Calculated properties

V2PdAu2 (space group C2/m), ISPIN = 1 by r2SCAN => mean atomic volume 15 Å^3/atom
Cs4AgI3 (space group Im-3m) by r2SCAN => mean atomic volume 48 Å^3/atom
TmHf3O3N3 (space group I213) by r2SCAN => mean atomic volume 13 Å^3/atom
Ga2Se (space group P-3m1) by r2SCAN+rVV10 => mean atomic volume 24 Å^3/atom
Sr2AsN3 (space group Cmc21), no spin by r2SCAN => mean atomic volume 17 Å^3/atom
La2Zn3P4 (space group P21/m) by r2SCAN+rVV10 => mean atomic volume 21 Å^3/atom
MnTc3O8 (space group P2) by r2SCAN => mean atomic volume 10 Å^3/atom
Fe3MoO6 (space group Ia-3) by r2SCAN+U => mean atomic volume 11 Å^3/atom
Y4B (space group Pmma) by r2SCAN => mean atomic volume 27 Å^3/atom
Ag2InSbO6 (space group P-1) by r2SCAN+rVV10 => mean atomic volume 13 Å^3/atom
TiIr2O6 (space group Pnnm) by r2SCAN => mean atomic volume 11 Å^3/atom
SnSi5 (space group P21/m) by r2SCAN => mean atomic volume 22 Å^3/atom
Fe2PdSn (space group P3m1) by r2SCAN => mean atomic volume 16 Å^3/atom
SnRu2Se4 (space group P21/c) by r2SCAN+rVV10 => mean atomic volume 20 Å^3/atom
HfNbNi2 (space group Pm) by r2SCAN => mean atomic volume 15 Å^3/atom
Mg10Ga2TiV2O20 (space group P1), no spin by r2SCAN => mean atomic volume 11 Å^3/atom